{"compound": "cubic Y₂O₃", "space_group": "Ia3̄", "system": "Va_Y, charge +2, spin 3/2, on the Y site with 6 O at a mean 2.28 Å, about C2 symmetry, nucleus: Y with 6 O at 2.18 to 2.62 Å, 4.75 Å from the atom with the most spin, mean of 2 alike", "method": "r2SCAN on HSE06 geometries", "remark": "the state is in doubt; the ground state is unsure", "net unpaired spin inside the atomic Voronoi polyhedron [electrons]": -0.001}
{"compound": "polar orthorhombic (Pca21) ZrO2 with Ce on 12.5% of the cation sites", "system": "(111) film at -2% biaxial strain, one quasi-random Zr28Ce4O64 cell", "method": "HSE06 on r2SCAN+rVV10 geometries", "remark": "not checked against measurements", "computed Eg (counting any defect levels) [eV]": 4.0}